When a (10-11) grain boundary in Ru with S for its tight atom is calculated with PET-MAD (a learned potential), the energy of segregation per defect is -0.586 eV, the grain boundary energy (GBE) is -0.313 J m⁻² and the excess volume is 0.828 Å.

We ran PET-MAD (a learned potential) on a Σ5(210) grain boundary in Rh with S in hole 1 and B in hole 2 and H in hole 3 and found that its energy of segregation per defect is -0.537 eV, its grain boundary energy (GBE) is -0.225 J m⁻² and its excess volume is 1.67 Å.

We ran PET-MAD (a learned potential) on the Rh Σ5(210) GB with a vacancy at its small-volume site (2× supercell) and found that its energy of segregation per defect is -1.53 eV, its grain boundary energy (GBE) is 1.55 J m⁻² and its excess volume is 0.314 Å.

We ran PET-MAD (a learned potential) on a (10-15) grain boundary in Ru with C in hole 2 and C for its roomy atom and S for its tight atom and found that its energy of segregation per defect is -0.599 eV and its excess volume is 0.955 Å.

We ran PET-MAD (a learned potential) on a Σ7(123) Mo GB whose interstitial site 1 is occupied by O and found that its energy of segregation per defect is -2.56 eV, its grain boundary energy (GBE) is -0.462 J m⁻² and its excess volume is 0.425 Å.

We ran PET-MAD (a learned potential) on a Σ5(310) Mo grain boundary with C at both interstitial site 2 and the loose substitutional site (2-fold supercell) and found that its energy of segregation per defect is -0.156 eV and its excess volume is 0.629 Å.

We ran PET-MAD (a learned potential) on the vacancy-containing Σ19(116) copper grain boundary (spacious atomic site vacant) and found that its energy of segregation per defect is -0.0792 eV, its grain boundary energy (GBE) is 1.24 J m⁻² and its excess volume is 0.519 Å.

We ran PET-MAD (a learned potential) on the nitrogen-decorated Σ11(113) boundary in iridium (interstitial site no. 1, supercell of 2 base cells) and found that its energy of segregation per defect is 0.436 eV, its grain boundary energy (GBE) is 0.735 J m⁻² and its excess volume is 0.324 Å.